Formula & Space group & Case & Method & Remark & Result \\
\hline
PdP$_2$ & C2/c & +0.5% biaxial strain in the (001) plane & DFT-LDA & - & hole effective mass (harmonic mean over directions) 0.807 m0; strain-induced change in total energy 0.545 meV per atom; half-trace of the in-plane stress tensor (compression negative) 1.077 GPa \\
LiSbTe$_2$ & R$\bar{3}$m & - & DFT (PBE) & - & hole effective mass (harmonic mean over directions) 0.620 m0 \\
KFeHf2O6 & Amm2 & - & DFT (PBEsol) & not the ground state; doubtful & hole effective mass (harmonic mean over directions) 1.939 m0 \\
SnS & - & sheet & optB86b-vdW & doubtful & hole effective mass (harmonic mean over directions) 0.198 m0 \\
In$_2$GaAlSe$_6$ & Cm & - & DFT (PBEsol) & - & hole effective mass (harmonic mean over directions) 0.689 m0 \\
Mg$_2$Ca$_2$Li$_2$O$_5$ & P$\bar{3}$m1 & - & DFT (PBE) & doubtful & hole effective mass (harmonic mean over directions) 0.996 m0 \\
In4TeSeS2 & Pm & - & DFT-LDA & - & hole effective mass (harmonic mean over directions) 0.345 m0 \\
Hf$_2$S$_3$Se & P3m1 & - & DFT (PBE) & - & hole effective mass (harmonic mean over directions) 0.300 m0 \\